Calculated properties

- Cd1 Cu3 Pd1 (#15): HSE12 electronic DOS in a window of about ±0.2 eV centered on the Fermi energy 0.214 states/eV per atom
- In2 Ni5 Sn1 (#139): DFT-PBEsol electronic DOS in a window of about ±0.2 eV centered on the Fermi energy 0.620 states/eV per atom
- C2 Fe1 La1 (#9), on the lattice of CeFeC2: DFT (r2SCAN) electronic DOS in a window of about ±0.2 eV centered on the Fermi energy 0.359 states/eV per atom, spin polarization near EF -48.47 %, highest spin magnetic moment among all atomic sites 1.298 Bohr magnetons
- Mo3 Ru2 V4 (#164), at 4 GPa: DFT (LDA) electronic DOS in a window of about ±0.2 eV centered on the Fermi energy 0.721 states/eV per atom
- Ge4 Ni2 Ti1 Zr1 (#99): rSCAN electronic DOS in a window of about ±0.2 eV centered on the Fermi energy 0.661 states/eV per atom
- Co6 Ge1 Ni1 (#187), -1.5% biaxial strain in the (0001) plane: DFT (r2SCAN) electronic DOS in a window of about ±0.2 eV centered on the Fermi energy 0.815 states/eV per atom, spin polarization near EF -61.14 %, highest spin magnetic moment among all atomic sites 1.807 Bohr magnetons, strain-induced change in total energy 7.188 meV atom⁻¹, average of the two in-plane principal stresses (tension taken as positive) -6.942 GPa
- Al3 Hf3 Pd2 (#189), -3% uniaxial strain along [1-100]: LDA (VWN) electronic DOS in a window of about ±0.2 eV centered on the Fermi energy 0.568 states/eV per atom
- Al2 La1 Mg1 Pt2 (#164): DFT-PBEsol electronic DOS in a window of about ±0.2 eV centered on the Fermi energy 0.612 states/eV per atom